Computed values

Compound; Symmetry; Case; Functional; Result; expt.
rhombohedral GeBi2Te4; R3m; -; rSCAN; "calculated largest eigenvalue gap in the neighborhood of the Fermi level 0.405 eV; calculated highest occupied to lowest unoccupied eigenvalue gap 0.405 eV"; GeBi2Te4 (R-3m): band gap 0.23 eV
trigonal NbMoC2; P-3m1; neutral vacant Nb site (VNb), 36-atom cell; rev-vdW-DF2; electronic density of states near the Fermi level (within about 0.4 eV) 0.586 states/eV per atom; -
wurtzite MgTe; -; (11-20) surface, 6.8 Å film; DFT (r2SCAN); E_vac − E_VBM 6.04 eV; -
Na3In2CoO6; C2/m; -; DFT-PBEsol; average volume per atom 11.4 Å^3/atom; -
Ti2N; I41/amd; (001) surface, 10.9 Å film; DFT (LDA); workfunction 3.80 eV; -
hexagonal SrAgAs; P63/mmc; neutral As antisite on the Ag site (AsAg), 24-atom cell, from the pure elements; PET-MAD-S 1.6+D3(BJ) (machine-learned potential); E_f 0.80 eV; -
monoclinic HfSnGe2Si4O16; C2; -; DFT-PBE; incompressibility 13 GPa; -
orthorhombic Cd2GaTaP4; Pmm2; substitutional Ge impurity at the P site (GeP) (next to 2 Cd and 2 Ta), 1 in 16; r2SCAN+rVV10; largest local magnetic moment (spin contribution) 0.125 μB; -
TiAl3; -; (100)-oriented film, about 10 Å thick, with Co for the outermost Al; DFT-PBE; workfunction 4.07 eV; -
rock-salt NaBr; Fm-3m; Te substituting for Br, 1 in 16; DFT-PBE; "total magnetic moment per cell 1 μB; largest local magnetic moment (spin contribution) 0.323 μB"; -
CdSe; -; (10-10)-oriented film, about 11 Å thick, with S for the outermost Se; hybrid DFT (HSE06); calculated band gap 2.24 eV; -
trigonal ordered HgS0.5Se0.5; P3m1; (11-20) surface, 10.6 Å film; DFT-PBEsol; E_vac − E_VBM 5.48 eV; -